DFT results

crystal; system; functional; remark; result
gas-phase reaction HfCpCl3 + Si(OH)(OSiH3)3 → Hf(OSi(OSiH3)3)CpCl2 + HCl; "second reactant: a molecular model of a lone silanol; surface modeled: silica"; r2SCAN-D4//ωB97X-D3(BJ); "not checked against measurements; the saddle lies below the separated products"; activation enthalpy at 298 K (from separated reactants, singlet path) -11.7 kJ/mol
gas-phase reaction VCl4 + HF → VFCl3 + HCl; -; r2SCAN-D4//PBE0-D3(BJ); "not checked against measurements; the barrier from the reactants' complex may be much higher"; activation enthalpy at 298 K (one step, from separated reactants) 27.2 kJ/mol
the gas-phase reaction Nb(OEt)5 + H2O → Nb(OH)(OEt)4 + EtOH; -; ωB97M(2)//PBE0-D3(BJ); "not checked against measurements; the saddle lies below the separated products; the reactants first form a complex; the barrier from the reactants' complex may be much higher"; activation enthalpy at 298 K (one step, from separated reactants) -17.5 kJ/mol
the gas-phase reaction Al(CH2CHCH2)I2 → Al(CH2CHCH)I + HI; -; ωB97M(2)//PBE0-D3(BJ); "the same calculation in ωB97M-V missed its lab check on main-group barriers; the saddle lies below the separated products"; activation enthalpy at 298 K (one step) 219.3 kJ/mol
gas-phase reaction Ti(vinyl)(NMe2)3 → TiH(NMe2)3 + C2H2; -; CCSD(T)//PBE0-D3(BJ); not checked against measurements; activation enthalpy at 298 K (one step) 198.4 kJ/mol
gas-phase reaction NH3 + cyclo[OSiH2OSiH2OSiH2OSiH2] → NH2SiH2OSiH2OSiH2OSiH2OH; "second reactant: a molecular model of a siloxane ring of four Si; surface modeled: silica"; ωB97M-V//ωB97X-D3(BJ); not checked against measurements; activation enthalpy at 298 K (from separated reactants, singlet path) 116.4 kJ/mol
the gas-phase silylation TiI4 + SiH4 → Ti(SiH3)I3 + HI; -; PBE0-D3(BJ)//ωB97X-D3(BJ); not checked against measurements; activation enthalpy at 298 K (from separated reactants, singlet path) 170.2 kJ/mol
the gas-phase reaction CH3CH(CH3)NCHCH3 → CH3CHCH2 + CH3CHNH; -; ωB97M(2)//PBE0-D3(BJ); the same calculation in ωB97M-V missed its lab check on main-group barriers; activation enthalpy at 298 K (one step) 287.9 kJ/mol
gas-phase reaction Mo(MeCp)(CO)(NO) + B(OH)(OSiH3)2 → MoH(OB(OSiH3)2)(MeCp)(CO)(NO); "second reactant: a molecular model of boron's hydroxyl; surface modeled: silica"; PW6B95-D3(BJ)//ωB97X-D3(BJ); not checked against measurements; activation enthalpy at 298 K (from separated reactants, singlet path) -8.5 kJ/mol
gas-phase reaction Si(OCH3)3(CH2CH2CH3) + cyclo[NHSiH2NHSiH2] → Si(OCH3)2(CH2CH2CH3)(cyclo[NSiH2NHSiH2]) + CH3OH; "second reactant: a molecular model of a silazane ring of two Si; surface modeled: silicon nitride"; PBE0-D3(BJ)//ωB97X-D3(BJ); "not checked against measurements; a structure keeps a stray imaginary mode"; activation enthalpy at 298 K (from separated reactants, singlet path) 104.6 kJ/mol
gas-phase reaction Se(OiPr)2 + NH3 → Se(NH2)(OiPr) + iPrOH; -; r2SCAN-D4//ωB97M-V; "not checked against measurements; the barrier from the reactants' complex may be much higher"; activation enthalpy at 298 K (one step, from separated reactants) 118.2 kJ/mol
the gas-phase reaction S(OiPr)2 → SH(OiPr) + Me2CO; -; CCSD(T)//PBE0-D3(BJ); not checked against measurements; activation enthalpy at 298 K (one step) 213.7 kJ/mol
gas-phase reaction MoOF4 + SiH3OH → Mo(OSiH3)(OH)F4; "second reactant: a molecular model of a lone silanol, in its smallest model; surface modeled: silica"; CCSD(T)//ωB97X-D3(BJ) (ωB97X-V for some structures); "not checked against measurements; its basis overbinds saddles with such heavy atoms, so the barrier is probably too low"; activation enthalpy at 298 K (from separated reactants, singlet path) 95.3 kJ/mol
the gas-phase reaction VOCl3 + HF → VOFCl2 + HCl; -; r2SCAN-D4//PBE0-D3(BJ); "not checked against measurements; the barrier from the reactants' complex may be much higher"; activation enthalpy at 298 K (one step, from separated reactants) 29.8 kJ/mol
gas-phase reaction PMe3 + HF → PMe2F + CH4; -; CCSD(T)//PBE0-D3(BJ); "not checked against measurements; the barrier from the reactants' complex may be much higher"; activation enthalpy at 298 K (one step, from separated reactants) 258.1 kJ/mol
gas-phase reaction ZnCl(NEt2) → ZnCl(NHEt) + C2H4; -; ωB97M-V//PBE0-D3(BJ); not checked against measurements; "activation enthalpy at 298 K (one step) 277.9 kJ/mol; Gibbs energy of activation at 298 K and 1 bar (one step) 277 kJ/mol; Gibbs energy of activation at 500 K and 1 bar (one step) 276 kJ/mol; Gibbs energy of activation at 700 K and 1 bar (one step) 274 kJ/mol"